Simulation summary

Ni5Au2 in C2/m, -2% biaxial strain in the (001) plane
functional: GGA-PBE
unit-cell edge length a: 8.210 Å
b: 3.588 Å
c lattice constant: 6.120 Å
D_calc: 12.79 g cm⁻³
mean nearest-neighbour (NN) spacing: 2.549 Å
d_min(Ni–first shell): 2.518 Å

rhombohedral Cs2CdSeSO6 in R3m, pressure: 1.5 GPa
functional: CHGNet 0.3.0 (machine-learned potential)
volume per atom: 18 A^3/atom

Sb3B5N8 in P3m1
functional: PBE+D3(BJ)
remark: doubtful
heat of formation: 0.2 eV/atom

tetragonal LLTO (LiLaTi2O6)
functional: MACE-MPA-0 (machine-learned potential)
volume per atom: 12 A^3/atom